Simulation summary

* Sc2Co2Si (space group Immm), (100) surface, 5.6 Å film: r²SCAN work function 3.69 eV
* As3 Fe2 Pt2 Sb1 Zr4 (space group No. 5): HSE06 calculated band gap 1.51 eV
* Ir2 Y5, slab model of the (001) surface, approximately 7 Å thick, with Ru on the outermost Ir sites: r²SCAN density of states within about 0.2 eV of the Fermi level 0.844 states/eV per atom
* Br5 Sn2 Tl1 (space group No. 69), $\mathrm{Sb_{Sn}}$ center, substitution level 1/8: HSE06 (remark: doubtful: it includes the strain energy of another functional's geometry) substitution energy 1.86 eV
* (11$\bar{2}$0) P1 Rb1 Zn1 surface (space group No. 194), t$_{film}$ = 10.1 Å: PET-OMat-S (machine-learned potential) surface energy 0.36 J/m2
* (11$\bar{2}$0) Al2 In3 N2 P3 surface (space group No. 160), t$_{film}$ = 7.6 Å: r²SCAN electron affinity 4.45 eV
* 1T-zirconium(IV) telluride (space group No. 164): HSE06 density of states within about 0.4 eV of the Fermi level 0.161 states/eV per atom
* La2Pd6Zn (space group P-3m1): r²SCAN volume 18.9 Å³/atom
* (100) Cu1 Fe1 Sb1 surface (space group No. 129), t$_{film}$ = 5.8 Å: HSE06 net moment 1.07 μB/atom
* Mg2Pd (space group I4/mcm), (101) surface, 8.4 Å film: HSE06 work function 3.76 eV
* Cd1 Hg8 Mg1 Se8 Te2 (space group No. 5): SOGGA11 mean electron mass 0.05 m_e
* (100) C1 S3 Sc4 surface (space group No. 139), t$_{film}$ = 12.6 Å: HISS work function 2.46 eV
* Al6 Ru1 Si2 (space group No. 189): r2SCAN+SOC calculated band gap 0.00 eV
* Bi1 Ga1 In3 Sn3 (space group No. 25): PBEsol volume 25.6 Å³/atom
* Al1 As3 In4 Sb2 (space group No. 8): PBEsol elastic Debye temperature 233.7 K
* Mg2 Ra1 S3 (space group No. 71), $\mathrm{As_{S}}$ center (6-fold site), substitution level 1/27: DD-r2SCANH calculated gap between filled and empty levels 2.000 eV, net spin moment of the cell 1 μB, largest spin moment on one atom 0.354 μB
* Co4 Pd1 (space group No. 164): PET-OMat-S (machine-learned potential) shear modulus (Hill average) 84.18 GPa, Young's modulus (Hill average) 218.2 GPa, elastic constant C11 306.6 GPa, elastic constant C12 132.6 GPa, elastic constant C13 101.1 GPa, elastic constant C33 321.4 GPa
* (311) Cu3Au-type PtCu$_{3}$ surface, t$_{film}$ = 5.5 Å: r²SCAN work function 4.72 eV
* ordered In$_{0.875}$Ga$_{0.125}$Se (space group No. 160): PET-MAD-S 1.6+D3(BJ) (machine-learned potential) elastic constant C44 10.07 GPa, Poisson's ratio (Hill average) 0.271
* Co2Pt (space group I4/mmm): PBEsol energy of formation -0.03 eV/atom
* O3 Pt1 Sr1 (space group No. 148): PBEsol mean electron mass 3.42 m_e
* Br4 Cs5 H1 (space group No. 139): r2SCAN+D3(BJ)+SOC hole mass (harmonic mean over directions) 2.159 m_e
* Al2 Ga1 Ni3 Zn1 (space group No. 12): vdW-DF3-opt1 (remark: doubtful: it includes the strain energy of another functional's geometry) energy of mixing from Ni3Zn3Ga and Ni3Al3Ga in the R-3m structure 3.163 meV/atom
* Mn2ClI5 (space group Amm2): vdW-DF-cx net moment 1.00 μB/atom
* Ba2 Na1 O9 Ta3 (space group No. 164): HSE06 density of states within about 0.4 eV of the Fermi level 0.170 states/eV per atom
* Co3 Ni3 Ru1 Zn1 (space group No. 42): PBEsol density 9.851 g/cm³, mean distance to the nearest neighbour 2.469 Å, lattice constant a 7.066 Å, lattice constant b 7.071 Å, lattice constant c 14.02 Å, mean distance from Ni to its 12 nearest neighbours 2.493 Å
* In1 N4 Sc1 Y2 (space group No. 25), neutral $\mathrm{Sc_{Y}}$ center (site 1 of 2), 32-site supercell, all Δμ = 0 relative to the elemental phases: MACE-MPA-0+D3(BJ) (machine-learned potential) defect formation energy -0.36 eV
* (110) Sn5 Te6 surface (space group No. 12), t$_{film}$ = 12.4 Å: PBEsol density of states within about 0.2 eV of the Fermi level 0.497 states/eV per atom
* (001) O6 Rh2 W1 surface (space group No. 136), t$_{film}$ = 4.5 Å: r²SCAN mean distance to the nearest neighbour 1.900 Å, distance between the film's outermost nuclei 2.857 Å, shortest distance between two atoms 1.889 Å
* C2 Hf1 N2 Zr3 (space group No. 25), $\mathrm{Mo_{Zr}}$ center (site 3 of 3), substitution level 1/12: BLYP (remark: doubtful: it includes the strain energy of another functional's geometry) substitution energy 2.44 eV
* Au1 Ga1 La6 (space group No. 12): HISS density of states within about 0.4 eV of the Fermi level 0.736 states/eV per atom
* Au2 Ba1 Sn2 (space group No. 129): vdW-DF3-opt2 (remark: doubtful: it includes the strain energy of another functional's geometry) energy of formation -0.62 eV/atom